{"compound": "glassy InGaZnO₄", "system": "reaction Ga-O + HF → Ga-F + H-O of one molecule with one Ga-O bond, at one 1.92 Å bond picked as typical, with the attacked Ga bonded to 5 O, and the leaving O to 1 Ga, 2 Zn and 1 In at angles of 102°, 105° and 109° to the bond", "method": "rev-vdW-DF2 on r²SCAN+rVV10 geometries", "remark": "the same calculation in r2SCAN+rVV10 missed its lab check on reaction energies; a learned potential made the glass; other bonds change too; the search is unsure in glasses with a metal; the molecule falls apart with no barrier; the attacked bond doesn't fully break; includes a lasting rearrangement of the glass", "energy change on reaction, starting from the free gas and the gas-free glass (negative when favoured) [eV]": -0.32}